DFT results

| Formula | Space group | System | Method | Remark | Result |
|---|---|---|---|---|---|
| HfZrO | #156 | - | DFT (PBEsol) | - | formation energy from the elements -1.82 eV per atom |
| Sr<sub>2</sub>CdPbTe<sub>4</sub> | #10 | - | DFT (PBEsol) | - | formation energy from the elements -0.97 eV per atom |
| BaCa | Pm-3m | - | SCAN | - | near-Fermi-level density of states (DOS, window half-width ≈ 0.2 eV) 1.676 states/eV per atom; ⟨v<sub>F</sub>⟩ 2.439 10⁵ m/s |
| CdAg2VS4 | I-4 | - | HSE06 hybrid DFT | - | formation energy from the elements -0.62 eV per atom |
| Ba<sub>3</sub>Se<sub>2</sub>Te | #164 | - | DFT-LDA | - | Debye temperature from elastic wave velocities 205.0 K |
| Sc<sub>2</sub>AlN<sub>3</sub> | #139 | (001) biaxial strain, ε = +2% | HSE06 hybrid DFT | - | V/N 10.8 Å³/atom |
| MgLi<sub>2</sub>SiTe<sub>4</sub> | #121 | under uniaxial strain of -2% in the [100] direction | r2SCAN meta-GGA | - | ΔE vs. the undeformed cell 0.844 meV atom⁻¹; uniaxial stress σ (positive in tension) -0.431 GPa |
| ScAsS<sub>2</sub> | #15 | - | r2SCAN meta-GGA | - | avg. NN distance at the As site (2 neighbors) 2.503 Å |
| InGa4PAs4 | R3m | +1.5% biaxial strain in the (0001) plane, other dimensions held | r2SCAN meta-GGA | without LO-TO splitting | highest optical phonon frequency at Γ 354 cm-1 |
| CdMgAsO<sub>4</sub>F | #15 | - | r2SCAN meta-GGA | - | calculated band gap 3.32 eV |
| InGaTeS2 | Cmc21 | - | HSE06+D3(BJ) | - | average electron effective mass 0.20 m_e |
| BaSrGe | #216 | - | PET-OMAD-S (machine-learned potential) | - | polycrystalline longitudinal sound velocity 3.017 km/s; shear sound speed (polycrystalline) 1.558 km/s; Debye temperature from elastic wave velocities 153.4 K |
| GdPdZn<sub>2</sub>Al | #44 | - | PBEsol+U+SOC | - | magnetic moment per atom 1.45 μB/atom |
| TaMoSi<sub>2</sub>C<sub>4</sub> | #156 | under an applied pressure of 4 GPa | DFT (PBEsol) | - | V/N 11.6 Å³/atom |
| MgGeZn2O4 | Pmm2 | - | rVV10 | - | V/N 13.9 Å³/atom |
| Pt<sub>6</sub>AuAs | #225 | - | DFT (PBEsol) | - | lowest zone-center optical phonon frequency (negative if imaginary) -96.99 cm-1 |